Q: What does PBEsol+D3(BJ) give for a neutral Se vacancy (VSe) (site 1 of 5) in Sn3SSe5 (P3m1) (36 atoms per supercell, pure elements as reference) (remark: doubtful: it includes the strain energy of another functional's geometry)?
A: The formation enthalpy is 1.55 eV.

Q: What does PBE+D3(BJ) give for a neutral Nb vacancy (VNb) in WNbSSe3 (P3m1) (24 atoms per supercell, pure elements as reference)?
A: The formation enthalpy is 4.83 eV.

Q: What does GGA-PBE give for a neutral native Si interstitial (Si_i) in beta-Si3N4 (in the nitrogen-rich limit, using a cell of 28 atoms) (remark: doubtful: it includes the strain energy of another functional's geometry)?
A: The formation enthalpy is 9.01 eV.

Q: What does optB88-vdW give for a neutral S vacancy (VS) (next to 3 Mo) in MoTiS4 (P-6m2) (24 atoms per supercell, pure elements as reference) (remark: doubtful: it includes the strain energy of another functional's geometry)?
A: The formation enthalpy is 3.52 eV.

Task: estimate the GGA-PBEsol result for a neutral Si vacancy (VSi) (site 1 of 5) in SnSi5C6 (Cm) (36 atoms per supercell, pure elements as reference).
Answer: formation enthalpy 7.00 eV

Q: What does PET-OMat-S (machine-learned potential) give for a neutral H interstitial in Nb2CN (Pmm2) (32-atom cell, from the pure elements)?
A: The formation enthalpy is 0.46 eV.

Q: What does GGA-PBE give for a neutral Te antisite on the Se site (TeSe) in Cr2SeTe (P-3m1) (32 atoms per supercell, pure elements as reference)?
A: The formation enthalpy is 0.53 eV.

Task: estimate the r2SCAN+rVV10 result for a neutral Si-on-Mn antisite in CaMnSi (P4/nmm) (24-atom cell, from the pure elements) (remark: doubtful: it includes the strain energy of another functional's geometry).
Answer: formation enthalpy 0.02 eV

Task: estimate the r2SCAN meta-GGA result for a neutral Bi-on-Pt antisite in PtBiTe (P213) (24-atom cell, from the pure elements).
Answer: formation enthalpy 2.23 eV

Q: What does MACE-MPA-0 (machine-learned potential) give for a neutral Nb vacancy (VNb) (6-fold site) in NbTaN2 (Cm) (24 atoms per supercell, pure elements as reference)?
A: The formation enthalpy is 2.79 eV.

Q: What does DFT-LDA give for a neutral S vacancy (VS) (site 3 of 3) in Zn2SSe (P3m1) (36 atoms per supercell, pure elements as reference) (remark: doubtful: it includes the strain energy of another functional's geometry)?
A: The formation enthalpy is 4.54 eV.

Task: estimate the DFT-LDA result for a neutral Ge vacancy (site 5 of 5) in Ge5Si3 (P3m1) (32-atom cell, Si-rich).
Answer: formation enthalpy 3.20 eV

Task: estimate the PW91 result for a neutral Li vacancy in NaLi3H4 (Pm-3m) (32-atom cell, from the pure elements) (remark: doubtful: it includes the strain energy of another functional's geometry).
Answer: formation enthalpy 3.00 eV

Q: What does MACE-MPA-0+D3(BJ) (machine-learned potential) give for a neutral O vacancy (VO) in tetragonal ZrO2 (in the oxygen-rich limit, using a cell of 24 atoms)?
A: The formation enthalpy is 5.88 eV.

Q: What does GGA-PBE give for a neutral Mg vacancy (VMg) (site 1 of 2) in MnMg4O5 (R-3m) (40 atoms per supercell, pure elements as reference)?
A: The formation enthalpy is 3.53 eV.

Task: estimate the GGA-PBEsol result for a neutral Pd antisite on the Co site (PdCo) in PdCoFe (Imm2) (27 atoms per supercell, pure elements as reference).
Answer: formation enthalpy -0.21 eV